[DFT (r2SCAN)] Sr6Ca2La (space group P-1): average Bader volume per Sr atom = 41.1 Å³, average Bader volume per Ca atom = 50.6 Å³, average Bader volume per La atom = 105.0 Å³
[DFT (r2SCAN)] RhPd2Sn4 (space group C2/m): interband part of Im ε(ω) at a photon energy of 3 eV = 16, interband part of Im ε(ω) at a photon energy of 5 eV = 7.9
[GW (G₀W₀@r2SCAN)] Ca2BiVO6 (space group Cmc21): theoretical band gap = 5.2 eV
[DFT (r2SCAN)] Ba4RhIn (space group C2/c) (remark: elastically unstable): elastic constant C44 = 8.6 GPa, elastic constant C55 = 7.4 GPa, elastic constant C66 = -0.3 GPa, elastic constant C15 = 3.9 GPa, elastic constant C25 = 2.2 GPa, elastic constant C35 = -3.3 GPa
[r2SCAN+rVV10] Co(C2H8N2)(C2O4) (space group P-1): average spin moment m_s per Co site including the moments it induces = 3 μB
[DFT (r2SCAN)] RhSi2O(PO4)3 (space group P321): closest P–O contact distance = 1.50 Å, closest Si–O contact distance = 1.59 Å, closest Rh–O contact distance = 2.02 Å
[r2SCAN+rVV10] Cs2GeI2Br2 (space group I4/mmm): principal EFG component V_zz at the Cs site = 0.75 ×10²¹ V/m², EFG asymmetry (Cs) = 0.00, Cs quadrupolar coupling constant C_Q (absolute value) = 0.062 MHz, highest nuclear quadrupole resonance frequency of cesium = 0.013 MHz, principal EFG component V_zz at the Ge site = -2.75 ×10²¹ V/m², EFG asymmetry (Ge) = 0.00
[r2SCAN with spin–orbit coupling] Ba3AlP3 (space group P21/c): spin-orbit-induced spin splitting in the valence band = 0.00 meV, valence-band spin-splitting strength α_v = 0.00 eV Å, spin splitting of the conduction band = 0.00 meV, spin-splitting coefficient α for conduction electrons = 0.00 eV Å